r²SCAN gives Cd2ScPaO6 (cadmium scandium protactinium oxide) (R3) a cell volume per atom of 13.6 Å3/atom.